Calculated properties

We ran r²SCAN on Eu2SmLiO4 (space group Pnma) and found that its EFG Vzz (Li) is 0.06 ×10²¹ V/m², its EFG asymmetry parameter η at the Li site is 0.69, its magnitude of CQ(Li) is 0.057 MHz and its highest Li NQR frequency is 0.031 MHz. We ran r²SCAN on SnAlBa (space group Pnma) and found that its EFG Vzz (Ba) is 2.90 ×10²¹ V/m², its EFG asymmetry parameter η at the Ba site is 0.29, its magnitude of CQ(Ba) is 16.6 MHz, its highest Ba NQR frequency is 8.41 MHz, its EFG Vzz (Al) is 1.13 ×10²¹ V/m² and its EFG asymmetry parameter η at the Al site is 0.40. When ZrCuNS (space group R-3m) is calculated with r²SCAN, the n-type DOS effective mass is 2.8 m0, the effective conduction band density of states (300 K) is 1.2e+20 per cm³, the splitting between the lowest and second-lowest conduction bands is 1.02 eV, the valence-band hole effective mass is 1.2 m0, the valence-band density-of-states effective mass is 2.2 m0 and the effective DOS Nv (T = 300 K) is 8.1e+19 per cm³. When MnBi2GeS6 (space group R3) is calculated with r²SCAN, the valence-band separation Ev1 − Ev2 within the VBM spin channel is 0.09 eV. We ran r²SCAN on Sn2Co3Se2 (space group R-3m) and found that its E_f is -0.11 eV/atom. We ran r²SCAN on Ir3NiSr2Ge4 (space group P-4m2) and found that its Ge 4p electron count per atom (filled states) is 2.9 and its Ge 4p-band center vs. EF (occupied states) is -3.77 eV. When AlHf2 (space group P6_3/mmc) is calculated with r²SCAN, the ratio of absorption cross-section to particle volume for a small sphere suspended in water at wavelengths of 400 to 700 nm is 12 μm²/μm³ and the ratio of absorption cross-section to particle volume for a small sphere suspended in water at wavelengths of 700 to 1350 nm is 4.8 μm²/μm³. We ran r²SCAN on Au6TiSc (space group Pmm2) and found that its magnetization is 0.049 T and its spin polarization P at the Fermi energy is -13 %. When PuCoCdO6 (space group P-31c) is calculated with r²SCAN+U, the size of the spin moment per plutonium atom with spin-orbit interaction included is 1.09 Bohr magnetons. When AuLaBaTeS2 (space group Cmcm) is calculated with r²SCAN+rVV10, the magnitude of CQ(S) is 15.3 MHz and the highest S NQR frequency is 7.66 MHz. When ScNaFr2Cl6 (space group Fm-3m) is calculated with r²SCAN+rVV10, the average Bader volume per Fr atom is 40.1 Å3, the average Bader volume per Na atom is 8.9 Å3, the average Bader volume per Sc atom is 9.6 Å3 and the average Bader volume per Cl atom is 31.6 Å3. We ran r²SCAN on GaCuNiMn (space group F-43m) and found that its magnetization is 0.96 T and its spin polarization P at the Fermi energy is -20 %.